DFT results

Within DFT (r2SCAN), HgSrRa (space group No. 107) is found to have a density of 6.46 g/cm³, an energy above competing phases of 19 meV/atom, a cohesive energy of 1.61 eV/atom and a states at Fermi level of 0.86 per eV per atom.